We ran ωB97M-V/SMD//B3LYP-D4 on the first intermediate species in the splitting of the Sc–N linkage of Sc(OH)2(H2O)–NHSc(OH)2(H2O) (a molecular cluster model of ScN) by H3PO4 attack in water (3 further explicit waters, etchant at 1 mol/L, a path on which the metal first binds the new group; at this point: with the bond whole and a new group other than water on the metal) and found that its Sc-N Wiberg bond order (bond to the leaving group) is 0.46, its intrinsic atomic orbital charge on the central Sc is 1.34 e and its intrinsic atomic orbital charge on the leaving N is -1.01 e.
We ran ωB97M-V/SMD//B3LYP-D4 on the transition state in the aqueous cleavage of the Sc-N bond of Sc(OH)2(H2O)-NHSc(OH)2(H2O) (a cluster model of ScN) by OH⁻ (3 further explicit waters, etchant at 1 mol/L, hydrolysis; at this point: Sc-N breaks and H transfer) and found that its Sc-N Wiberg bond order (bond to the leaving group) is 0.14, its intrinsic atomic orbital charge on the central Sc is 1.35 e and its intrinsic atomic orbital charge on the leaving N is -1.02 e.